Simulation summary

With r2SCAN meta-GGA, we obtain for an In atom (bonded to 6 O at 2.12 to 2.26 Å) in amorphous InGaZnO<sub>4</sub> generated with a cooling rate of 3 K/ps (pristine, quenched model 1) (remark: such values missed their lab check, which had only other elements; a learned potential made the glass) a C_Q (e²qQ/h) of ¹¹⁵In of -142 MHz and a quadrupole asymmetry parameter η of 0.81.